DFT results

Compound, Space group, System, Functional, Remark, Result
SiC (silicon carbide), P63mc, "Te on Si's site at the single Shockley stacking fault (3,1) on (0001), 4H polytype, Zhdanov notation read towards the Si face, charge state 0", r2SCAN (VASP), not checked against measurements; a lower structure may be missing, "segregation energy (on the site nearest the fault plane, negative if bound, from the bulk's cubic site) -0.197 eV"
Si-Si dimer bond cleavage by aqueous HF2⁻ at SiH-Si in the H-terminated nine-atom Si(100) cage cluster model of silicon, -, "3 added explicit waters, c(etchant) = 1 mol/L, along the associative path", B3LYP-D4/C-PCM, this method missed its lab check, Gibbs energy rise at 25 °C (between the two points that set ωB97M-V's barrier) 88.2 kJ/mol
a-HfO2 with an OH site density of 6.7 sites/nm², -, "reaction Ru(dmpd)2 → Ru(dmpd)* + dmpd* (Ru(dmpd)2 = bis(2,4-dimethylpentadienyl)ruthenium), cell footprint 1.19 nm²", ωB97M-V//r2SCAN+rVV10, not checked against measurements; one patch of a glass that a learned potential made; other bonds change too, reaction energy (from the separated reactants to the adsorbed products) 0.98 eV
α-tellurium dioxide, -, interstitial Cl atom, HSE06, a lower state may be missing; this method missed its lab check, highest stable charge 1 e; lowest stable charge -1 e
gaseous SiH2FI⁺, -, "doublet, cation of: fluoroiodosilane", ωB97X-D3(BJ), -, zero-point energy 0.555 eV; lowest harmonic wavenumber 164 cm-1; highest harmonic wavenumber 2359 cm-1
Al(CH3)3 on Rh(211), -, -, detailed balance with unit sticking on rev-vdW-DF2, "this method missed its lab check on binding energies; some starts fell apart, so it may be short-lived", log10 of the desorption rate constant in s⁻¹ (200 °C) -5.9; log10 of the desorption rate constant in s⁻¹ (300 °C) -1.7; log10 of the desorption rate constant in s⁻¹ (400 °C) 1.3
reaction C2H8NO⁺(aq) ⇌ C2H7NO(aq) + H⁺(aq), -, "ligand, in any protonation state: ethanolamine", LC-ωPBE-D3(BJ)/SMD//B3LYP-D4 with no outer waters and a literature proton hydration energy, the same calculation in ωB97M-V/SMD missed its lab check; the method's mean absolute error on like measurements is 3.8 log units, pKa at 25 °C 10.5
an isolated pair of neutral Ar and V atoms, -, "lowest electronic state found, positive if the V end is positive", scalar-relativistic r2SCAN, -, dipole moment (0.5 Å apart) 2.05 D; dipole moment (0.6 Å apart) 1.25 D; dipole moment (0.7 Å apart) 1.60 D; dipole moment (0.8 Å apart) 1.78 D; dipole moment (0.9 Å apart) 1.45 D; dipole moment (1 Å apart) 0.13 D
hydroxylated α-Al2O3(0001) slab carrying 15.3 bridging OH groups per square nanometer of surface, -, "F atom (bonded to Si; accepting 2 H bonds from O; one of 4 alike) of intact adsorbed SiF4, surface coverage 0.73 nm⁻²", r2SCAN ΔSCF on r2SCAN+rVV10 geometries, not checked against measurements; a bond of the surface opens, core-level F 1s binding-energy shift (relative to F bonded to Si in gaseous SiF4) -4.38 eV; initial-state part of the F 1s shift (relative to F bonded to Si in gaseous SiF4) -2.77 eV; final-state (screening) part of the F 1s shift (relative to F bonded to Si in gaseous SiF4) -1.61 eV
Ga3Ni5Sn2, Cmcm, "relaxed using the r2SCAN functional, a the shortest axis and b the longest", r2SCAN + Boltzmann transport with a constant mean free path, not checked against measurements, "transverse orbital magnetoresistance Δρ/ρ (averaged over three axes, with field times mean free path at 100 T nm) 3.0 %; transverse orbital magnetoresistance Δρ/ρ (averaged over three axes, with field times mean free path at 1000 T nm) 59 %; longitudinal orbital magnetoresistance Δρ/ρ (averaged over three axes, with field times mean free path at 100 T nm) 1.7 %; longitudinal orbital magnetoresistance Δρ/ρ (averaged over three axes, with field times mean free path at 1000 T nm) 23 %"
gas-phase reaction TiCl3(NHiPr) → TiCl3 + NHiPr, -, -, ωB97M(2)//PBE0-D3(BJ), not checked against measurements, bond dissociation enthalpy at 298 K 336.5 kJ/mol
O vacancy occupied by two H in amorphous In-Ga-Zn oxide with In:Ga:Zn = 1:1:2, -, "averaged over sites, EF = CBM, ½O2 and ½H2 references", r2SCAN, a learned potential made the glass; not checked against measurements, formation energy (charge +2) 2.57 eV; formation energy (charge 0) 3.72 eV
gas-phase dissociation Zr(SiCl3)Cl3⁻ → Zr(SiCl3)Cl2⁻ (rearranged) + Cl, -, -, ωB97M-V//ωB97X-D3(BJ), not checked against measurements, dissociation energy at 0 K 3.32 eV
isolated neutral C–Ne atom pair, -, "lowest-energy state found, with respect to the isolated atoms", scalar-relativistic PBE0, not checked against measurements, interaction energy (0.07 Å apart) 7915.8 eV; interaction energy (0.1 Å apart) 4734.9 eV; interaction energy (0.125 Å apart) 3328.8 eV; interaction energy (0.15 Å apart) 2444.6 eV; interaction energy (0.2 Å apart) 1450.9 eV; interaction energy (0.25 Å apart) 952.6 eV
gas-phase reaction AlH2(CH3) → AlH(CH2) + H2, -, -, r2SCAN+rVV10//PBE0-D3(BJ), not checked against measurements, reaction enthalpy at 298 K 272.2 kJ/mol
non-crystalline In-Ga oxide of metal composition In:Ga = 1:2, -, "O atom (bonded to 3 Ga; 2.85 Å from the defect) at an O vacancy (charge +2; the missing O was bonded to 2 In and 2 Ga; nearest metals In at 2.1 Å, Ga at 2.4 Å, Ga at 2.5 Å, In at 2.5 Å and Ga at 3.6 Å)", LAK on r2SCAN geometries, such values missed their lab check; a learned potential made the glass, quadrupole coupling C_Q of ¹⁷O 5.65 MHz
fluorinated wz-ZnO(0001) (initially 5.6 μ-F/nm²) with 5.5 O/nm² replaced at 2 F per O, -, simulation cell with a 1.08 nm² cross-section parallel to the surface, r2SCAN+rVV10, from a provisional projection; the polar slab has an unscreened field, "mean F-Zn ICOHP (added F bonded to 4 Zn, with at least one of those over 0.6 Å above it) -0.88 eV; mean F-Zn bond order ICOBI (added F bonded to 4 Zn, with at least one of those over 0.6 Å above it) 0.09"
a-InGaZnO4 (cooling rate 270 K/ps), -, "Zn atom (bonded to 4 O; 2.62 Å from the defect) at interstitial H (charge +1; as a hydroxyl; nearest metals Ga at 2.4 Å, Zn at 2.5 Å, Zn at 2.6 Å, In at 2.9 Å and Zn at 2.9 Å)", LAK on r2SCAN geometries, such values missed their lab check; a learned potential made the glass; includes a lasting rearrangement of the glass, quadrupole coupling C_Q of ⁶⁷Zn 39.1 MHz
one Ca atom on defect-free freestanding single-layer GaSe, -, -, r2SCAN+rVV10, not checked against measurements, barrier to pass through the sheet from where it lands 1.45 eV
adsorbate-free Ru(0001), -, "surface Ru atom (bonded to 9 Ru, and to C and Co of the adsorbate; 0.1 Å above the adsorbate-free surface's top heavy atom; one of 2 alike) beside intact adsorbed CoCp(CO)2, surface coverage 0.99 nm⁻²", PBEsol ΔSCF on r2SCAN+rVV10 geometries, "its lab check passed, but had no case like this; at best metastable, as a reacted form is lower", "core-level Ru 3d5/2 binding energy (from the Fermi level, calibrated to one measured line) 279.73 eV; core-level Ru 3d5/2 binding-energy shift (relative to the substrate's own line) -0.26 eV"
gaseous TeO, -, name: tellurium monoxide, B2GP-PLYP-D3(BJ)//ωB97X-D3(BJ), "the singlet is spin-contaminated, so the true gap is probably about twice this", electronic energy of the singlet relative to the triplet 0.27 eV
clean C54-TiSi2(001), -, "Al atom (bonded to 3 C, and to Si and 2 Ti of the surface) of intact adsorbed AlMe3, surface coverage 0.64 nm⁻²", RPBE ΔSCF on r2SCAN+rVV10 geometries, "not checked against measurements; the thin slab distorts; the surface is metastable, as it has a lower form; a bond of the surface opens", "core-level Al 2p3/2 binding-energy shift (relative to Al bonded to 3 C in gaseous AlMe3, after adding the adsorbate-free surface's work function) -2.14 eV"
ZrN (zirconium nitride), Fm-3m, "randomly placed Si atoms on Zr sites, concentration 24% on the zirconium sublattice, 12.0 per 100 sites overall", LDA on PBEsol geometries, the lattice partly rebuilt itself on relaxing, density of states at the Fermi level 0.31 states/(eV atom)
NH3-assisted hydrolysis of the Si–N bond in the silicon nitride cluster model Si(NH2)3-NH2 in aqueous solution, -, "3 added explicit waters, c(etchant) = 1 mol/L, along the associative path", B3LYP-D4/C-PCM, this method missed its lab check; ωB97M-V's Si-N barriers are far below those from measured etch rates, Gibbs energy rise at 25 °C (between the two points that set ωB97M-V's barrier) 75.5 kJ/mol
interstitial carbon near the 4H-SiC(1-100)/SiO2 interface, -, "0.1 Å into the amorphous SiO2 from interface 1, bonded to 1 C + 1 O + 1 Si at charge +2, bonded to 1 C + 3 Si at charge -2", TASK, one site in one model; shallow levels aren't counted; includes a wider rearrangement of the stack, stable charge with the Fermi level at the VBM of 4H-SiC 2 e; stable charge with the Fermi level at the CBM of 4H-SiC -1 e
"Si(SiH3)3-H + H3PO4 (Si-H cleavage in water, Si cluster model)", -, "reactants plus 3 explicit H2O, etchant conc. 1 M, direct non-adduct route", LC-ωPBE-D3(BJ)/SMD//B3LYP-D4, this method missed its lab check, "Gibbs energy of the reactant complex relative to the separated reactants (25 °C) 23.5 kJ/mol; Gibbs energy of the transition state relative to the separated reactants (Si-O forms, Si-H breaks and 2 H transfers, 25 °C) 115.0 kJ/mol; Gibbs energy of the product complex relative to the separated reactants (25 °C) -21.9 kJ/mol"
"trimethylaluminum, Al(CH3)3, on Si(111) with a single H atop each top-layer Si", -, molecularly adsorbed at 0.87 per nm², HSE06-D3//r2SCAN+rVV10, "not checked against measurements; counts from the monomer, though the vapour can be largely dimers", adsorption energy (negative if bound) -0.55 eV
polar orthorhombic (Pca21) ZrO2 with Y on 3.12% of the cation sites and Ta on 3.12% of the cation sites, -, "zero stress, single Zr30YTaO64 SQS, homogeneous polarization switching via the tetragonal phase", r2SCAN+rVV10, -, mean travel of the anions relative to the cations 0.573 Å; effective charge of an anion over its travel -1.97 e
monoclinic (P21/c) HfO2 where Al occupies 12.5% of the cation sites and F occupies 6.25% of the anion sites, -, "zero stress, one Hf28Al4O60F4 special quasirandom structure (SQS)", r2SCAN+rVV10, not checked against measurements; a more distorted form of the stress-free polar phase is lower, energy relative to the polar Pca21 phase -57.0 meV per formula unit
sulfur-doped R3m InGaZnO4 with a dopant concentration of 3.1×10²¹ cm⁻³ (6.25% of the oxygen sites), -, "crystal with Ga and Zn in separate layers, periodic array of neutral dopants, site beside 1 Ga and 3 Zn, at the undoped r2SCAN lattice, site symmetry 3m, no spin-orbit coupling", TASK on r2SCAN geometries, "not checked against measurements; another form is close in energy, and other methods may prefer it", mean energy of the S p level in the valence band (above the valence band edge) -0.29 eV; bottom of the S p level in the valence band (above the valence band edge) -0.82 eV; top of the S p level in the valence band (above the valence band edge) 0.01 eV; filling of the S p level in the valence band 100 %; share on S of the S p level in the valence band 27 %
"aqueous conversion of [Zn(C4H4NO2)(H2O)5]⁺ (octahedral, singlet, ligand bound by 1 amide N) to [Zn(C4H4NO2)(H2O)4]⁺ (trigonal bipyramidal, singlet, ligand bound by 1 amide N)", -, "balanced by liquid water; ligand, in any protonation state: succinimidate", r2SCAN-D4/SMD//B3LYP-D4 with no outer waters, not checked against measurements, standard Gibbs energy change at 25 °C 8.4 kJ/mol
"clean Si(001)-2×1, strained by +3.0% in its plane", -, "reaction Ge (adatom) + Si (top layer) → Ge (top layer) + Si (adatom) (incorporation of an adatom), 2.51 nm² cell", r2SCAN+rVV10, not checked against measurements; includes a change in the dimers' buckling and spins, incorporation energy (negative if favourable) 0.19 eV